Computed values

Compound  System  Method  Remark  Thermodynamic energy threshold E$_{thr}$ at 0 K [eV]
gas-phase ion-pair formation e⁻ + Te(vinyl)Cl → Te(vinyl)⁺ + Cl⁻ + e⁻  -  B2GP-PLYP-D3(BJ)//ωB97X-D3(BJ)  not checked against measurements  7.24
I⁻ + SnFI⁺ ion-pair channel of gas-phase SnFI$_2$ under electron impact  -  ωB97M-V//ωB97X-D3(BJ)  not checked against measurements  6.93
reaction RuF(OH)(g) + e⁻ → Ru(OH)⁺(g) + F(g) + 2e⁻  -  ωB97M-V//ωB97X-D3(BJ)  not checked against measurements  12.72
loss of Cl⁻ from MoFCl$_5$ on gas-phase electron attachment to leave neutral MoFCl$_4$  -  r²SCAN-D4//ωB97X-D3(BJ)  not checked against measurements  -1.82
gas-phase dissociative ionization e⁻ + MoCp(CO)2(NO) → Mo(CO)2(NO)⁺ + Cp + 2 e⁻  -  PBE0-D3(BJ)//ωB97X-D3(BJ)  not checked against measurements  11.73
the gas-phase dissociative ionization e⁻ + BF3(PMe3) → BF2(PMe3) + F⁺ + 2 e⁻  -  ωB97M-V//ωB97X-D3(BJ)  not checked against measurements  24.41
gas-phase dissociative ionization e⁻ + ZrMeCl2 → ZrCl2⁺ + CH3 + 2 e⁻  -  CCSD(T)//ωB97X-D3(BJ)  not checked against measurements  10.42
In⁺ + O$_2$CH + 2e⁻ product channel in the electron ionization of gas-phase In(O$_2$CH)  -  CCSD(T)//ωB97X-D3(BJ)  not checked against measurements  10.36
gas-phase HfCl$_3$⁺ production via e⁻ + HfCl$_3$(OH) → HfCl$_3$⁺ + OH + 2e⁻  -  ωB97M-V//ωB97X-D3(BJ)  not checked against measurements  13.56
Br⁻ + MoCl⁺ ion-pair channel of gas-phase MoClBr under electron impact  -  PBE0-D3(BJ)//ωB97X-D3(BJ)  not checked against measurements  8.19
loss of H⁻ from HOF on gas-phase electron attachment to leave neutral OF  -  ωB97M-V//ωB97X-D3(BJ)  not checked against measurements  3.38
loss of F⁻ from NiHF on gas-phase electron attachment to leave neutral NiH  -  PBE0-D3(BJ)//ωB97X-D3(BJ)  not checked against measurements  1.06
Cl⁺ fragment ion production via e⁻ + AlClBr → AlBr + Cl⁺ + 2e⁻ in the gas phase  -  PBE0-D3(BJ)//ωB97X-D3(BJ)  not checked against measurements  16.10
gas-phase dissociative ionization e⁻ + Mo(EtCp)(NO) → Mo(EtCp)⁺ (rearranged) + NO + 2 e⁻  -  PBE0-D3(BJ)//ωB97X-D3(BJ)  not checked against measurements; a ground state's spin is unsure  9.15
gas-phase dissociative ionization e⁻ + Ru(dmbd)(CO)3 → Ru(dmbd)(CO)2⁺ + CO + 2 e⁻  dmbd: 2,3-dimethylbutadiene  r²SCAN-D4//ωB97X-D3(BJ)  not checked against measurements  8.88
gas-phase dissociative electron attachment e⁻ + MeCp → C5H4⁻ (SMILES [C]1C=CC=C1) + CH3  parent molecule: methylcyclopentadienyl radical  r²SCAN-D4//ωB97X-D3(BJ)  not checked against measurements  2.55
gas-phase ion-pair formation e⁻ + HfCpF2 → HfF2⁺ + Cp⁻ + e⁻  -  PBE0-D3(BJ)//ωB97X-D3(BJ)  not checked against measurements  10.23
gas-phase dissociative ionization e⁻ + SiMe(OEt) → Si(OEt) + CH3⁺ + 2 e⁻  -  PBE0-D3(BJ)//ωB97X-D3(BJ)  not checked against measurements  13.04
CF$_3$CHCH⁻ + F fragmentation pathway of electron attachment to an isolated CF$_3$CH=CHF molecule  parent molecule: (E)-1,3,3,3-tetrafluoropropene  PBE0-D3(BJ)//ωB97X-D3(BJ)  not checked against measurements  3.81
the gas-phase dissociative ionization e⁻ + TaF3Cl2 → TaF2Cl2 + F⁺ + 2 e⁻  -  PBE0-D3(BJ)//ωB97X-D3(BJ)  not checked against measurements  23.02
the gas-phase ion-pair formation e⁻ + OsMe2 → OsMe⁺ + CH3⁻ + e⁻  -  PBE0-D3(BJ)//ωB97X-D3(BJ)  not checked against measurements  10.49
gas-phase dissociative ionization e⁻ + SiH2(OEt)2 → SiH2(OEt) + OEt⁺ (rearranged) + 2 e⁻  -  r²SCAN-D4//ωB97X-D3(BJ)  not checked against measurements  11.10
dissociative electron attachment to gas-phase TeH yielding H⁻ and Te  -  PBE0-D3(BJ)//ωB97X-D3(BJ)  not checked against measurements  2.13
the gas-phase dissociative ionization e⁻ + SnCl2(PMe3) → SnCl(PMe3) + Cl⁺ + 2 e⁻  -  ωB97M-V//ωB97X-D3(BJ)  not checked against measurements  17.02